C54 TiSi2(001) / CsCl-type IrAl(110) junction, bottom → top, 5:8 surface cells, max. strain 1.2%, θ = 23° between close-packed rows of successive crystals, axes a < b < c by RPBE (remark: the same calculation in r2SCAN missed its lab check; an idealized interface) -> work of adhesion (between the lower TiSi2 and the upper IrAl) 2.42 J/m²
fcc-Rh(111)/C49-ZrSi2(001) interface, bottom-to-top order, 17:4 surface-cell match, maximum strain 2.2%, 11° twist between close-packed rows of successive crystals by RPBE (remark: the same calculation in r2SCAN missed its lab check; an idealized interface) -> work of adhesion (between the lower Rh and the upper ZrSi2) 3.19 J/m²
fcc Ir(111) / Mo-terminated A15 Mo3Al(001) junction, bottom-to-top order, 15:4 surface-cell match, maximum strain 1.5%, 14° twist between close-packed rows of successive crystals by RPBE (remark: the same calculation in r2SCAN missed its lab check; an idealized interface) -> work of adhesion (between the lower Ir and the upper Mo3Al) 4.49 J/m²
the hcp Ru(0001) / Si-terminated fluorite CoSi2(111) junction, listed from the bottom up, matched at 16:9 surface cells, strained by up to 2.1%, close-packed rows parallel by PBEsol (remark: the same calculation in r2SCAN missed its lab check; an idealized interface) -> work of adhesion (between the lower Ru and the upper CoSi2) 4.15 J/m²
coincidence interface of B20 CoSi(001) with TiN(001), 4:9 surface unit cells, twist angle 0°, in-plane strain in TiN of -2.4% and -2.4% by RPBE (remark: the same calculation in r2SCAN missed its lab check; an idealized interface; the interface was relaxed in a higher electronic state; its electronic or magnetic state is unsure) -> work of adhesion 0.73 J/m²
BCC W(110) to CsCl-type IrAl(110) contact, listed bottom to top, 4:2 surface-cell match, strain ≤ 2.9%, close-packed rows parallel by r2SCAN (remark: this method missed its lab check; an idealized interface) -> work of adhesion (between the lower W and the upper IrAl) 5.12 J/m²
fcc iridium (111) junction with a 4-atomic-plane rock-salt ZrN(001) liner, stack listed bottom to top, 5:3:5 surface unit cells, maximum strain 1.8%, twist between close-packed rows of successive crystals 14° then 14°, leads aligned by PBEsol (remark: the same calculation in r2SCAN missed its lab check; an idealized interface) -> work of adhesion (between the ZrN and the upper Ir) 2.66 J/m²
fcc Cu(111)/CsCl-type RuAl(110) interface, bottom-to-top order, 12:5 surface-cell match, maximum strain 1.9%, 5° twist between close-packed rows of successive crystals by PBEsol (remark: the same calculation in r2SCAN missed its lab check; an idealized interface) -> work of adhesion (between the lower Cu and the upper RuAl) 3.50 J/m²
fcc Cu(111) / Y-terminated CrB-type YSi(010) junction, listed bottom to top, 6:2 surface-cell match, strain ≤ 1.1%, close-packed rows parallel by RPBE (remark: the same calculation in r2SCAN missed its lab check; an idealized interface) -> work of adhesion (between the lower Cu and the upper YSi) 1.56 J/m²
bcc Mo(110) / Pd3Si-terminated Fe2P-type Pd2Si(0001) junction, bottom-to-top order, 21:4 surface-cell match, maximum strain 1.6%, 14° twist between close-packed rows of successive crystals by PBEsol (remark: the same calculation in r2SCAN missed its lab check; an idealized interface) -> work of adhesion (between the lower Mo and the upper Pd2Si) 3.78 J/m²
Pd3Si-terminated Fe2P-type Pd2Si(0001) / 4 atomic planes of hcp Ru(0001) / Pd3Si-terminated Fe2P-type Pd2Si(0001) junction, stack listed bottom to top, 3:19:3 surface unit cells, maximum strain 3.3%, twist between close-packed rows of successive crystals 3° then 3°, leads aligned by r2SCAN (remark: this method missed its lab check; an idealized interface; a lower structure may exist) -> work of adhesion (between the Ru and the upper Pd2Si) 3.04 J/m²
BCC Mo(110) to CsCl-type NiAl(110) contact, bottom-to-top order, 6:4 surface-cell match, maximum strain 2.5%, 16° twist between close-packed rows of successive crystals by RPBE (remark: the same calculation in r2SCAN missed its lab check; an idealized interface) -> work of adhesion (between the lower Mo and the upper NiAl) 3.10 J/m²
the fcc Cu(111) / L12 Zr3Al(111) junction, listed from the bottom up, matched at 19:3 surface cells, strained by up to 1.4%, each crystal's close-packed rows turned from the last one's by 7° by r2SCAN (remark: this method missed its lab check; an idealized interface) -> work of adhesion (between the lower Cu and the upper Zr3Al) 3.10 J/m²
Al-terminated θ-CuAl2(110) / 4 atomic planes of W2N (fcc metal with ordered N in half of its octahedral holes)(001) / Al-terminated θ-CuAl2(110) junction, bottom layer first, near-coincidence cell with 5, 6 and 5 surface unit cells, strain no more than 3.7%, twist angles between neighbouring crystals' close-packed directions θ1 = 16°, θ2 = 16° by RPBE (remark: the same calculation in r2SCAN missed its lab check; an idealized interface; a lower structure may exist) -> work of adhesion (between the W2N and the upper CuAl2) 1.71 J/m²
2 atomic planes of hcp Ru(0001) sandwiched between two fcc Cu(111) electrodes, listed from the bottom up, coherent, strained by up to 6.5%, close-packed rows parallel, the two leads aligned by RPBE (remark: the same calculation in r2SCAN missed its lab check; an idealized interface; a layer is distorted or partly rebuilt) -> work of adhesion (between the Ru and the upper Cu) 2.75 J/m²
Si-terminated fluorite CoSi2(111) / MnP-type NiSi(010) junction, bottom-to-top order, 9:4 surface-cell match, maximum strain 2.3%, 14° twist between close-packed rows of successive crystals by r2SCAN (remark: this method missed its lab check; an idealized interface) -> work of adhesion (between the lower CoSi2 and the upper NiSi) 2.56 J/m²
the bcc Mo(110) / L12 Al3Li(111) junction, listed from the bottom up, matched at 12:3 surface cells, strained by up to 2.5%, close-packed rows parallel by PBEsol (remark: the same calculation in r2SCAN missed its lab check; an idealized interface) -> work of adhesion (between the lower Mo and the upper Al3Li) 3.75 J/m²
the fcc Ir(111) / C40 NbSi2(0001) junction, listed from the bottom up, matched at 3:1 surface cells, strained by up to 0.9%, close-packed rows parallel by RPBE (remark: the same calculation in r2SCAN missed its lab check; an idealized interface) -> work of adhesion (between the lower Ir and the upper NbSi2) 4.44 J/m²
C54 TiSi2(001) / C11b WSi2(110) junction, listed from the bottom up, strained by up to 2.7%, close-packed rows parallel, with a the shortest axis and c the longest by RPBE (remark: the same calculation in r2SCAN missed its lab check; an idealized interface) -> work of adhesion (between the lower TiSi2 and the upper WSi2) 3.77 J/m²
WSi2–TaN–WSi2 sandwich (electrodes: C11b (110), interlayer: Ta-terminated NaCl-structure (111), 7 atomic planes), bottom layer first, near-coincidence cell with 3, 7 and 3 surface unit cells, strain no more than 3.4%, twist angles between neighbouring crystals' close-packed directions θ1 = 19°, θ2 = 19° by RPBE (remark: the same calculation in r2SCAN missed its lab check; an idealized interface; a lower structure may exist) -> work of adhesion (between the TaN and the upper WSi2) 4.29 J/m²
Al-terminated θ-CuAl2(110) / one sheet of graphene / Al-terminated θ-CuAl2(110) junction, stack given bottom to top, 1:4:1 coincidence cells, strain up to 1.3%, sequential in-plane rotations 28° then 28° of the close-packed rows relative to the layer below, sheet referenced to its zigzag rows by r²SCAN+rVV10 (remark: the same calculation in r2SCAN missed its lab check; an idealized interface) -> work of adhesion (between the graphene and the upper CuAl2) 0.41 J/m²
the C11b MoSi2(110) / one sheet of h-BN / C11b MoSi2(110) junction, listed from the bottom up, matched at 1:3:1 surface cells, strained by up to 2.2%, close-packed rows parallel, taking the sheet's zigzag rows by r²SCAN+rVV10 (remark: the same calculation in r2SCAN missed its lab check; an idealized interface) -> work of adhesion (between the h-BN and the upper MoSi2) 0.80 J/m²
coincidence interface of Rh(111) with β-Si3N4(0001), 25:3 surface unit cells, twist angle 30°, in-plane strain in Si3N4 of 2% and 2% by RPBE (remark: the same calculation in r2SCAN missed its lab check; an idealized interface) -> work of adhesion 1.79 J/m²
bcc Mo(110) / bcc W(110) junction, the lowest in energy of 3 small samples, listed from the bottom up, strained by up to 0.3%, close-packed rows parallel, with about 50% of the atoms exchanged at random between the two interfacial planes by r2SCAN (remark: this method missed its lab check; the mixing is imposed, and needn't be stable) -> work of adhesion (between the lower Mo and the upper W, including the energy of unmixing) 6.60 J/m²
bcc Mo(110) / one sheet of h-BN / bcc Mo(110) junction, stack given bottom to top, 7:9:7 coincidence cells, strain up to 1.3%, sequential in-plane rotations 6° then 6° of the close-packed rows relative to the layer below, sheet referenced to its zigzag rows by rev-vdW-DF2 (remark: the same calculation in r2SCAN missed its lab check; an idealized interface; a layer is distorted or partly rebuilt) -> work of adhesion (between the h-BN and the upper Mo) 1.21 J/m²
the Os2Al3-type Ru2Al3(110) / 4 atomic planes of hcp Ru(0001) / Os2Al3-type Ru2Al3(110) junction, listed from the bottom up, matched at 3:15:3 surface cells, strained by up to 2.3%, each crystal's close-packed rows turned from the last one's by 25° then 25° by RPBE (remark: the same calculation in r2SCAN missed its lab check; an idealized interface) -> work of adhesion (between the Ru and the upper Ru2Al3) 3.33 J/m²
hcp Ru(0001) / C40 VSi2(0001) junction, listed bottom to top, 3:1 surface-cell match, strain ≤ 1.7%, close-packed rows parallel by RPBE (remark: the same calculation in r2SCAN missed its lab check; an idealized interface) -> work of adhesion (between the lower Ru and the upper VSi2) 4.27 J/m²
C54 TiSi2(001) / 4 atomic planes of hcp Ti(0001) / bcc Mo(110) junction, bottom → top, 7:19:21 in-plane cells, strain ε_max = 2.9%, twist between close-packed rows θ12 = 11° and θ23 = 0°, a < b < c by RPBE (remark: the same calculation in r2SCAN missed its lab check; an idealized interface; a lower structure may exist) -> work of adhesion (between the lower TiSi2 and the Ti) 3.28 J/m², work of adhesion (between the Ti and the upper Mo) 4.21 J/m²
interface between bcc tungsten (110) and fcc rhodium (111), bottom-to-top order, 5:6 surface-cell match, maximum strain 1.9%, 19° twist between close-packed rows of successive crystals by r2SCAN (remark: this method missed its lab check; an idealized interface; it has moments that may be an artifact; a lower structure may exist) -> work of adhesion (between the lower W and the upper Rh) 5.25 J/m²
N-terminated rock-salt TaN(111) / CsCl-type RuAl(110) junction, bottom-to-top order, 12:8 surface-cell match, maximum strain 2.2%, 8° twist between close-packed rows of successive crystals by PBEsol (remark: the same calculation in r2SCAN missed its lab check; an idealized interface) -> work of adhesion (between the lower TaN and the upper RuAl) 2.10 J/m²
the coincidence interface of NiAl(110) with Al-terminated α-Al2O3(0001), matched at 8:5 surface cells, rotated by 0°, Al2O3 strained by -1.8% and -3.7% by RPBE (remark: the same calculation in r2SCAN missed its lab check; an idealized interface; the partner is strained, as a thick film wouldn't be; a lower structure may exist; the conductor's atoms have changed the termination) -> work of adhesion 1.35 J/m²
N-terminated rock-salt TiN(111) / bcc W(110) junction, listed bottom to top, 9:10 surface-cell match, strain ≤ 0.9%, close-packed rows parallel by r2SCAN (remark: this method missed its lab check; an idealized interface) -> work of adhesion (between the lower TiN and the upper W) 4.47 J/m²